First-principles data

formula; symmetry; case; method; remark; result
lone strontium atom on a free-standing one-layer 1T-TiS2 membrane with one missing S atom in the top face; -; -; r²SCAN+rVV10; this method missed its lab check; "binding energy (at its deepest site, against the free atom, positive if bound) 4.75 eV; energy relative to the free atom (at the transition state for passing through) -1.43 eV; energy relative to bulk Sr (at its deepest site) -2.77 eV; energy relative to bulk Sr (at the transition state for passing through) 0.55 eV; energy relative to an adatom on the pristine sheet (at its deepest site) 0.24 eV; energy relative to an adatom on the pristine sheet (at the transition state for passing through) 3.56 eV"
3C-carborundum; F-43m, no. 216; C–C defect pair (C_Si–C_Si), 3C polytype, charge +1, spin 1/2, about Cs symmetry, nucleus: C with 4 Si at 1.88 to 1.89 Å, 2.93 Å from the atom with the most spin, mean of 2 alike; PBEsol on HSE06 geometries; -; "isotropic ¹³C hyperfine coupling a 11.2 MHz; axial ¹³C hyperfine coupling b (A∥ = a + 2b) 4.39 MHz; net spin on the atom (in its Voronoi cell) 0.041 electrons"
subsurface interstitial O under the Al-terminated Al3Ti(110) surface; -; the most weakly bound atom of an adsorbed layer of 5.7 O atoms/nm² (4 per cell), with the others left on the surface, most stable site 2.15 to 5 Å deep; BEEF-vdW on rescaled rev-vdW-DF2 geometries; "the same calculation in rev-vdW-DF2 missed its lab check on pure metals; reference state: metastable, as a structure with another adatom moved lies lower"; energy relative to O on the surface 1.64 eV
β-Si3N4(0001) with 6.0 NH2 and 6.0 NH per nm²; -; "C atom (in a molecule with no bond to the surface; bonded to 3 H and C) of intact adsorbed BuOH, coverage 0.67 per nm²"; r²SCAN+rVV10; -; "bond length C-H 1.09 Å; bond length C-C 1.52 Å; height above the adsorbate-free surface's top heavy atom 2.6 Å"
Al(Me-amd)(C2H5)2 on the Al-terminated NiAl(100) slab; -; Me-amd: N,N'-dimethylacetamidinate; detailed balance with unit sticking on r²SCAN+rVV10//rev-vdW-DF2; "the same calculation in rev-vdW-DF2 missed its lab check on binding energies; a bond is so stretched that an adsorbate may be little more than its pieces"; "log10 of the desorption rate constant in s⁻¹ (200 °C) -14.7; log10 of the desorption rate constant in s⁻¹ (300 °C) -8.2; log10 of the desorption rate constant in s⁻¹ (400 °C) -3.7"
paired Si_Hf and V_O at the 180° DW on (100) in o-HfO2 (Pca2_1); -; tetragonal pattern reversed, polar layers in register, charge 0, defect at (0, 0, 0) and (0.25, -0.25, 0.25) in the non-polar parent cell, 3-fold O site, one defect per 51 Å² of wall, wall moving with O crossing the cation plane; HSE06 on r²SCAN+rVV10 geometries; "not checked against measurements; the defect partly reverses its neighbours; a well on the path isn't counted"; "highest overall climb for the wall to pass the defect (easier direction) 0.963 eV; highest overall climb for the wall to pass the defect (harder direction) 1.510 eV"
a-InGaZnO (In:Ga:Zn = 2:3:1); -; "O atom (bonded to 2 In and 1 Ga; 2.97 Å from the defect) at an O vacancy holding two H (charge 0; as two H on metals; the missing O was bonded to 2 In and 2 Ga; nearest metals Ga at 2.2 Å, In at 2.3 Å, In at 2.4 Å, Ga at 2.5 Å and In at 3.4 Å)"; r²SCAN; "such values missed their lab check; a learned potential made the glass"; "quadrupole coupling C_Q of ¹⁷O 4.48 MHz; field-gradient asymmetry η 0.81"
gas-phase reaction Ta(CH3)2(NH2)Cl2 + NH3 → Ta(CH3)(NH2)2Cl2 + CH4; -; -; ωB97M-V//ωB97X-D3(BJ); this method missed its lab check on activation energies; activation enthalpy at 298 K (from separated reactants, singlet path) 52.5 kJ/mol
elemental ruthenium (Ru); P63/mmc, no. 194; Al-Cl complex (substitutional Al and off-center substitutional Cl on two Ru sites), supercell, N_sites = 96; r²SCAN; "this method missed its lab check on indium's pairs in Cu and Ag; may include binding to the vacancy beside Cl; the interaction reaches far, so further shells and periodic images may matter"; binding energy (of the most stable configuration found, positive if they attract) 0.226 eV
rhombohedral perovskite lanthanum aluminium oxide; -; substitutional Sc impurity at the Al site, most stable configuration of each charge state; DD-r²SCAN; "rough, as the host's stress is far from linear; the supercell may bias an open shell's anisotropy; not checked against measurements"; "lowest principal value of the elastic dipole (positive if it expands the crystal) (charge +1, Fermi level at the valence band top) 10.9 eV; middle principal value of the elastic dipole (positive if it expands the crystal) (charge +1, Fermi level at the valence band top) 20.6 eV; highest principal value of the elastic dipole (positive if it expands the crystal) (charge +1, Fermi level at the valence band top) 21.7 eV"
hydroxylated bixbyite In2O3(111), with 3.4 bridging OH per nm²; -; "C atom (in CH4GaO; bonded to 3 H and Ga) of the adsorbed product of the step O-GaMe2* + H2O → O-GaMe(OH)* + CH4 (earlier: GaMe3 binds at O-H and loses Me as CH4), coverage 0.56 per nm²"; PBEsol ΔSCF on r²SCAN+rVV10 geometries; "not checked against measurements; the product may have lower forms"; core-level C 1s binding-energy shift (relative to C bonded to 3 H and Ga in gaseous GaMe3) -1.17 eV
the aqueous reaction S(O)2(OH)(OOH) + GeH2(SiH3)2 → H2SO4 + GeH(OH)(SiH3)2; -; undissociated molecules at 1 mol/L in pure water, no explicit solvent; ωB97M-V/C-PCM//B3LYP-D4; checked against only a few measurements; Gibbs energy of reaction at 25 °C -360.6 kJ/mol